{"formula": "Zr3Si2", "sg": "P4/mbm", "case": "(111) surface", "xc": "r2SCAN", "surface energy [J m⁻²]": 2.06}